PET-OMAD-S (machine-learned potential) run on rhombohedral AgF3 (silver(III) fluoride) [R-3c, No. 167], in the CuF3 lattice finished: highest Gamma-point phonon wavenumber of the calculated cell = 568.8 1/cm